[r2SCAN+U] CsNaNpI₆ (#163): number of 5p electrons per cesium atom in filled states = 6.0, centroid of the occupied Cs 5p PDOS (E_VBM = 0) = -7.25 eV, number of 6d electrons per neptunium atom in filled states = 2.3, number of 5f electrons per neptunium atom in filled states = 3.9, centroid of the occupied Np 5f PDOS (E_VBM = 0) = -1.20 eV, number of 5p electrons per iodine atom in filled states = 5.4
[DFT-r2SCAN] YCoPdGe₂ (#119): number of 4d electrons per yttrium atom in filled states = 2.1, Y 4d-band center vs. EF (occupied states) = -2.58 eV, number of 3d electrons per cobalt atom in filled states = 7.8, Co 3d-band center vs. EF (occupied states) = -2.21 eV, number of 4d electrons per palladium atom in filled states = 9.2, Pd 4d-band center vs. EF (occupied states) = -3.99 eV
[DFT-r2SCAN] Mg2RuB6 (Pbam): number of 4d electrons per ruthenium atom in filled states = 7.2, Ru 4d-band center vs. EF (occupied states) = -2.87 eV, number of 2p electrons per boron atom in filled states = 2.7, B 2p-band center vs. EF (occupied states) = -4.14 eV
[r2SCAN+rVV10] Sr₆BiSb₂P (#14): number of 5p electrons per antimony atom in filled states = 4.9, centroid of the occupied Sb 5p PDOS (E_VBM = 0) = -0.98 eV, number of 3p electrons per phosphorus atom in filled states = 5.0, centroid of the occupied P 3p PDOS (E_VBM = 0) = -1.30 eV
[DFT-r2SCAN] Ac₂MnN₄ (#11): number of 2p electrons per nitrogen atom in filled states = 3.8, N 2p-band center vs. EF (occupied states) = -3.44 eV
[r2SCAN+rVV10] NaPb₂BiCl₈ (#10): number of 3p electrons per chlorine atom in filled states = 5.5, centroid of the occupied Cl 3p PDOS (E_VBM = 0) = -2.02 eV
[DFT-r2SCAN] ZrRh₄Si₂ (#62): number of 4d electrons per zirconium atom in filled states = 2.9, Zr 4d-band center vs. EF (occupied states) = -3.14 eV, number of 4d electrons per rhodium atom in filled states = 8.4, Rh 4d-band center vs. EF (occupied states) = -3.22 eV, number of 3p electrons per silicon atom in filled states = 2.7, Si 3p-band center vs. EF (occupied states) = -4.69 eV
[r2SCAN+U+rVV10] Ni(NH3)2Br2 (C2/m): number of 4p electrons per bromine atom in filled states = 5.6, centroid of the occupied Br 4p PDOS (E_VBM = 0) = -1.47 eV
[DFT-r2SCAN] CuGe12Si16P3 (P1): number of 3d electrons per copper atom in filled states = 9.7, centroid of the occupied Cu 3d PDOS (E_VBM = 0) = -3.16 eV, number of 4s electrons per germanium atom in filled states = 1.3, centroid of the occupied Ge 4s PDOS (E_VBM = 0) = -9.57 eV, number of 4p electrons per germanium atom in filled states = 2.7, centroid of the occupied Ge 4p PDOS (E_VBM = 0) = -4.06 eV
[DFT-r2SCAN] BaCo₂P₂ (#139): number of 5p electrons per barium atom in filled states = 6.0, Ba 5p-band center vs. EF (occupied states) = -13.99 eV, number of 3d electrons per cobalt atom in filled states = 8.0, Co 3d-band center vs. EF (occupied states) = -2.32 eV, number of 3p electrons per phosphorus atom in filled states = 4.0, P 3p-band center vs. EF (occupied states) = -4.27 eV
[r2SCAN+rVV10] Sr₂SnN (#63): number of 5s electrons per tin atom in filled states = 1.7, Sn 5s-band center vs. EF (occupied states) = -7.09 eV, number of 5p electrons per tin atom in filled states = 3.0, Sn 5p-band center vs. EF (occupied states) = -1.99 eV, number of 2p electrons per nitrogen atom in filled states = 4.8, N 2p-band center vs. EF (occupied states) = -1.04 eV
[DFT-r2SCAN] CaFe2O4-type BaHo₂O₄: number of 5p electrons per barium atom in filled states = 5.9, centroid of the occupied Ba 5p PDOS (E_VBM = 0) = -10.64 eV, number of 5d electrons per holmium atom in filled states = 1.3, centroid of the occupied Ho 5d PDOS (E_VBM = 0) = -1.94 eV, number of 2p electrons per oxygen atom in filled states = 5.1, centroid of the occupied O 2p PDOS (E_VBM = 0) = -1.33 eV
[DFT-r2SCAN] Ba₂Ti₃Nb₄O₁₈ (#14): number of 2p electrons per oxygen atom in filled states = 4.9, centroid of the occupied O 2p PDOS (E_VBM = 0) = -2.01 eV
[DFT-r2SCAN] Sr₅VN₅ (#57): number of 3d electrons per vanadium atom in filled states = 3.2, centroid of the occupied V 3d PDOS (E_VBM = 0) = -2.41 eV, number of 2p electrons per nitrogen atom in filled states = 4.6, centroid of the occupied N 2p PDOS (E_VBM = 0) = -1.40 eV
[DFT-r2SCAN] La₂Ir₂In (#71): number of 5d electrons per lanthanum atom in filled states = 2.1, La 5d-band center vs. EF (occupied states) = -2.55 eV, number of 4f electrons per lanthanum atom in filled states = 0.2, La 4f-band center vs. EF (occupied states) = -1.94 eV, number of 5d electrons per iridium atom in filled states = 8.0, Ir 5d-band center vs. EF (occupied states) = -2.45 eV
[r2SCAN+rVV10] BaAg2SbCl8 (P-1): number of 4d electrons per silver atom in filled states = 9.8, Ag 4d-band center vs. EF (occupied states) = -2.47 eV, number of 5p electrons per barium atom in filled states = 6.0, Ba 5p-band center vs. EF (occupied states) = -12.07 eV, number of 5s electrons per antimony atom in filled states = 1.8, Sb 5s-band center vs. EF (occupied states) = -8.38 eV
[DFT-r2SCAN] Nb₂RuIr₅ (#55): number of 4d electrons per niobium atom in filled states = 4.1, Nb 4d-band center vs. EF (occupied states) = -3.51 eV, number of 4d electrons per ruthenium atom in filled states = 7.2, Ru 4d-band center vs. EF (occupied states) = -2.73 eV, number of 5d electrons per iridium atom in filled states = 7.8, Ir 5d-band center vs. EF (occupied states) = -3.47 eV
[DFT-r2SCAN] KNaEuNbO₅ (#129): number of 4d electrons per niobium atom in filled states = 2.6, centroid of the occupied Nb 4d PDOS (E_VBM = 0) = -3.65 eV, number of 2p electrons per oxygen atom in filled states = 4.9, centroid of the occupied O 2p PDOS (E_VBM = 0) = -2.23 eV
[r2SCAN+U] Li₃MnSb₄O₁₂ (#1): number of 2p electrons per oxygen atom in filled states = 5.0, O 2p-band center vs. EF (occupied states) = -5.57 eV
[DFT-r2SCAN] Ca₂HfPt₄Si₃ (#115): number of 5d electrons per hafnium atom in filled states = 3.1, Hf 5d-band center vs. EF (occupied states) = -3.21 eV, number of 5d electrons per platinum atom in filled states = 9.0, Pt 5d-band center vs. EF (occupied states) = -4.31 eV, number of 3p electrons per silicon atom in filled states = 3.1, Si 3p-band center vs. EF (occupied states) = -3.95 eV
[DFT-r2SCAN] Ba₂Ca₇ (#189): number of 5p electrons per barium atom in filled states = 6.0, Ba 5p-band center vs. EF (occupied states) = -14.45 eV
[r2SCAN+rVV10] RbAgHgCl₄ (#11): number of 4p electrons per rubidium atom in filled states = 6.0, centroid of the occupied Rb 4p PDOS (E_VBM = 0) = -9.76 eV, number of 4d electrons per silver atom in filled states = 9.9, centroid of the occupied Ag 4d PDOS (E_VBM = 0) = -1.96 eV, number of 5d electrons per mercury atom in filled states = 10, centroid of the occupied Hg 5d PDOS (E_VBM = 0) = -6.35 eV
[DFT-r2SCAN] Pb₅As₃O₉Cl (#176): number of 6s electrons per lead atom in filled states = 1.9, centroid of the occupied Pb 6s PDOS (E_VBM = 0) = -5.73 eV, number of 6p electrons per lead atom in filled states = 1.0, centroid of the occupied Pb 6p PDOS (E_VBM = 0) = -2.94 eV, number of 4s electrons per arsenic atom in filled states = 1.2, centroid of the occupied As 4s PDOS (E_VBM = 0) = -7.28 eV
[r2SCAN+U+rVV10] MnZrI₆ (#163): number of 3d electrons per manganese atom in filled states = 5.3, centroid of the occupied Mn 3d PDOS (E_VBM = 0) = -3.72 eV, number of 4d electrons per zirconium atom in filled states = 2.6, number of 5p electrons per iodine atom in filled states = 5.3, centroid of the occupied I 5p PDOS (E_VBM = 0) = -1.74 eV